DFT (r2SCAN) gives RbScCr2O8 (space group C2/m) a highest LO frequency of the IR-active modes of 1040 cm^-1.
DFT (r2SCAN) gives Sr$_{2}$MgZrS$_{5}$ (space group Cmc2$_{1}$) a highest LO frequency of the IR-active modes of 433 cm^-1.
r2SCAN and r2SCAN+rVV10 predicts that HgAs$_{2}$ (space group P-3m1) has a highest LO frequency of the IR-active modes of 44 cm^-1.
DFT (r2SCAN) gives ZnAlPS (space group R3m) a highest LO frequency of the IR-active modes of 498 cm^-1.